Simulation summary

tetragonal Zn₄PtNi₃ [No. 123] was studied in r2SCAN, where its r2SCAN electron-phonon resistivity at 300 K in the lowest-resistivity direction equals 3.62 uOhm cm, its resistivity anisotropy ρ_max/ρ_min (r2SCAN) equals 1.39, its phonon contribution to the resistivity at 77 K (Ziman formula, r2SCAN meta-GGA) equals 0.75 uOhm cm, its phonon-limited (1/ρ)(dρ/dT) at T = 300 K from r2SCAN equals 0.358 % per K, its Drude transport lifetime τ_tr at T = 300 K equals 29.9 fs and its Drude plasma frequency calculated with r2SCAN equals 6.07 eV.
hexagonal SnAu₂Sb [No. 194] was studied in r2SCAN, where its K_0 equals 88 GPa.
tetragonal VNbO₄ [No. 113] was studied in r2SCAN+U, where its maximum local moment m_max equals 1.52 μB, its magnetization equals 0.00 T and its E(lowest non-FM order) − E(FM) equals -2 meV per magnetic atom.
orthorhombic Cu₃Rb₂Se₃ [No. 63] was studied in r2SCAN+rVV10, for the best-conducting or the mean polarisation, where its ħω_p of the lowest plasmon (most conductive polarisation or polarisation average) equals 1.70 eV.
the hexagonal Tc₃ReSc₂(101̄1) surface [No. 194] was studied in r2SCAN, where its E_vac − E_F equals 3.5 eV.
CsNbW2Se6 [P-62m] was studied in HSE06, where its theoretical E_gap equals 1.6 eV.
the tetragonal Al₂BiS₄(110) surface [No. 126] was studied in r2SCAN+rVV10, where its specific surface energy equals 0.5 J/m².
monoclinic AlGaZn₆Sb₄Te₅ [No. 4] was studied in G0W0 with spin-orbit coupling, where its theoretical E_gap equals 1.7 eV.
trigonal ZnGe₂Cl₆ [No. 162] was studied in Meep, on r2SCAN with the gap of HSE06, where its wire-grid polarizer extinction ratio at 193 nm equals 46.1 dB and its wire-grid polarizer transmittance at 193 nm equals 27 %.
trigonal LaLi₂Se₂ [No. 164] was studied in r2SCAN+rVV10, where its E_f equals -1.7 eV/atom.
Within r2SCAN, tetragonal ordered Hg₀.₅Zn₀.₅Te [No. 115] is found to have a mean atomic volume of 32 Å3/atom.
Within a photodiode's simulation (drift-diffusion, with HSE06's gap and AMSET on r2SCAN's bands), hexagonal GaS (remark: for evenly absorbed light, since the calculation absorbs none) is found to have a photodiode f_3dB of 22.87 GHz and a J_sat of 5451.8 A/cm².